Simulation summary

We ran r²SCAN on orthorhombic OsRuLaB2 in F222 and found that its enthalpy of formation is -0.56 eV atom⁻¹.

When Ti7N in R-3 is calculated with r²SCAN (remark: the magnetic order is undecided), the largest atomic magnetic moment is 0.36 μ_B, the magnetisation μ0M is 0.03 T, the absolute value of the spin polarization at EF is 1 % and the energy advantage of parallel spin alignment over the best alternative arrangement is 2 meV per magnetic atom.

We ran r²SCAN on La4Zn2O in I4/mmm and found that its volume is 27.0 Å3/atom.

We ran r²SCAN0 on cubic Hf3Mg2O8 in P4_332 and found that its high-frequency dielectric constant ε∞ is 3.26, its min ω_opt(Γ) is 82 1/cm and its maximum zone-center phonon frequency with LO-TO splitting is 753 1/cm.

When monoclinic Hf4Rb4Ge3O16 in Pc is calculated with r²SCANh (remark: without LO-TO splitting), the highest Γ-point phonon frequency is 858 1/cm.

When Ta2V4O9 in P3c1 is calculated with r²SCAN+U, the calculated density is 7.06 g/cm^3.

When cubic Mg2GeS4 in Fd-3m is calculated with G0W0@r²SCAN (with r²SCAN's spin-orbit coupling added), the calculated minimum direct band gap (G0W0+SOC) is 1.83 eV and the calculated ΔEg (direct minus fundamental, SOC-corrected G0W0) is 0.00 eV.

When Zr4B2BiS in P-6m2 (spin-orbit: if heavy) is calculated with the Boltzmann equation for a metal (r²SCAN, scaled by Ziman's formula, with PBEsol's spin-orbit correction), the r2SCAN Ziman electron-phonon resistivity at 77 K, SOC-corrected where applicable is 4.47 μΩ cm.